| formula | theory | remark | refractive index at 633 nm |
|---|---|---|---|
| silicon-oxygen glass (93 at.% Si and 7 at.% O, ρ = 2.329 g/cm³) | r2SCAN with HSE06's shift | a learned potential made the glass; this method failed a lab check: refractive index | 4.201 |
| amorphous Zn57Mg17Ga16In10 oxide | r2SCAN with HSE06's shift | a learned potential made the glass | 1.974 |
| In$_{14.7}$Sn$_{14}$Zr$_{7.2}$O$_{64.2}$ glass | r2SCAN with HSE06's shift | a learned potential made the glass | 2.094 |
| Ga$_{21}$Sn$_{15.8}$O$_{63.2}$ glass | r2SCAN with HSE06's shift | a learned potential made the glass | 1.981 |